When a neutral Sn atom on Ga's site in H-covered GaN(0001)-(2×2) surface with N adatoms (1.05 nm² supercell) is calculated with RPBE//r²SCAN+rVV10 (remark: r2SCAN+rVV10 missed its lab check; the polar slab has an unscreened field), the segregation energy from the fifth atomic layer to the top atomic layer (a covered site) (negative if favourable) is -0.39 eV and the segregation energy from the fifth atomic layer to the top atomic layer (a site that bears an adatom) (negative if favourable) is -1.30 eV.